First-principles data

Q: What does PBEsol give for wurtzite Al0.75Sc0.25N with Si on 4.17% of the cation sites and C on 4.17% of the anion sites (stress-free, one quasi-random Al34Sc12Si2C2N46 cell)?
A: The c-axis longitudinal speed of sound under open-circuit conditions is 8.99 km s⁻¹.

Q: What does optB88-vdW//rev-vdW-DF2 give for *(CH3)3CNH2 → *CH3C(CH2)(CH3)NH2 + *H on PF3*-precovered Mo(110), 3.6 PF3* nm⁻² (1.12 nm² cell) (remark: the same calculation in rev-vdW-DF2 missed its lab check on clean surfaces' barriers; any barrier to entering the layer is left out)?
A: The saddle-point energy with respect to the gaseous reactant is -1.19 eV.

Q: What does transition-state theory on HSE06-D3(BJ)//r²SCAN+rVV10 give for the reaction O-H* + Ru(EtCp)2 → O-Ru(EtCp)* + EtCpH (Ru(EtCp)2 = bis(ethylcyclopentadienyl)ruthenium) at a full inhibitor layer of benzoic acid (bound by PhCOOH + OH* → C7H5O2* + H2O; 0.7 per nm²) on methylated amorphous SiO2 (a model of SiOCH), with 2.8 Si-CH3 and 1.4 OH per nm² (1.45 nm² cell, gas at 10 Pa) (remark: not checked against measurements; an unconfirmed saddle; one patch of a glass that a learned potential made; the separated products may be too high; the slab may have a lower form; with estimated vibrations)?
A: The log₁₀ of the net reaction rate per surface site (s⁻¹) at 150 °C, side reactions ignored is -23.9, the log₁₀ of the net reaction rate per surface site (s⁻¹) at 250 °C, side reactions ignored is -18.5 and the log₁₀ of the net reaction rate per surface site (s⁻¹) at 350 °C, side reactions ignored is -15.1.

Task: estimate the PBE0-D3(BJ) on r²SCAN+rVV10 geometries result for the reaction Si-O + NH3 → Si-NH2 + H-O of one molecule with one Si-O bond in non-crystalline silicon oxycarbide containing 9 atom % C but no H (simulation cell Si42C10O64) (mean over 3 typical bonds) (remark: barely checked against measurements; the glass is a bond-switching model; probably about 0.2 eV too low, to judge by coupled cluster on molecules; at some sites the attacked bond doesn't fully break; at some sites it includes the molecule's move from another atom, where it may react more easily).
Answer: activation energy Ea from the lowest-energy pre-reaction state at the bond 2.01 eV